Computed values

compound	symmetry	system	theory	remark	result
TaWMo2	P4/mmm	neutral Ta vacancy, 32-atom cell	r²SCAN+SOC	-	DOS near E<sub>F</sub> (about ±0.4 eV) 0.592 states/eV per atom
orthorhombic B<sub>2</sub>TiW	Pmc2<sub>1</sub>, #26	(0 1 0) face, 4.5 Å film	hybrid DFT (HSE06)	-	vacuum work function 4.49 eV
trigonal Al<sub>3</sub>As<sub>4</sub>B<sub>3</sub>Sb<sub>2</sub>	P3m1, #156	substitutional P impurity at the As site (PAs) (site 2 of 4), 1 in 12	DFT (r2SCAN)	-	unit-cell parameter a 3.802 Å; c-axis length 19.06 Å; average distance from the dopant site to its 4 nearest neighbors 2.227 Å; per-atom volume change ΔV/V<sub>0</sub> -0.692 %
monoclinic B<sub>4</sub>InSb<sub>5</sub>	Cm, #8	-	DFT (PBEsol)	-	DOS near E<sub>F</sub> (about ±0.4 eV) 0.150 states/eV per atom
CaRu2O6	P-31m	neutral Ca-on-Ru antisite, 27-atom cell	hybrid DFT (HSE06)	-	total magnetization of the cell 0.000 μ_B; maximum site-projected spin moment 1.754 μ_B
monoclinic CaP<sub>2</sub>Pd<sub>2</sub>	P2/m, #10	-	optB88-vdW	-	DOS near E<sub>F</sub> (about ±0.4 eV) 0.371 states/eV per atom
triclinic AgInMnTe<sub>3</sub>	P1, #1	substitutional I impurity at the Te site (ITe) (next to 1 Ag, 1 In and 2 Mn), 1 in 18	DFT (PBEsol)	doubtful: the moment doesn't fit the electron count, so bands are partly filled on this k-mesh	total magnetization of the cell 0.703 μ_B; maximum site-projected spin moment 4.167 μ_B
monoclinic HfSe<sub>8</sub>TaZr<sub>2</sub>	P2/m, #10	substitutional Sb impurity at the Se site (SbSe) (site 3 of 4), 1 in 16	DFT-LDA	-	DOS near E<sub>F</sub> (about ±0.4 eV) 0.303 states/eV per atom
tetragonal Br<sub>2</sub>Cl<sub>4</sub>PdTl<sub>2</sub>	I4/mmm, #139	-	DFT-LDA	doubtful: it includes the strain energy of another functional's geometry	ΔH<sub>f</sub> -0.82 eV atom⁻¹
orthorhombic SSe<sub>2</sub>Y<sub>2</sub>	Cmcm, #63	substitutional Sb impurity at the S site (SbS), 1 in 6	EV93	doubtful	total magnetization of the cell 0.329 μ_B; maximum site-projected spin moment 0.081 μ_B
B11 AgTi	-	substitutional Mg impurity at the Ti site (MgTi), 1 in 16	DFT (r2SCAN)	-	DOS near E<sub>F</sub> (about ±0.4 eV) 0.529 states/eV per atom
hexagonal ordered Hf<sub>0.125</sub>Zr<sub>0.875</sub>N	P-6m2, #187	-	DFT (r2SCAN)	-	unit-cell parameter a 3.181 Å; c-axis length 21.92 Å